Simulation summary

1. CoPtF6 (R-3), -0.8% biaxial strain in the (10-10) plane: SevenNet-l3i5 (machine-learned potential) (remark: without LO-TO splitting) maximum zone-center phonon frequency (no LO-TO splitting) 566 cm⁻¹